DFT results

Zn₂SSe (R-3m); GGA-PBEsol; mass per unit volume 5.900 g/cm3; average distance from each atom to its closest neighbor 2.551 Å; lattice parameter a 3.625 Å; c-axis lattice parameter 17.94 Å; mean distance between the zinc site and the 6 closest atoms 2.573 Å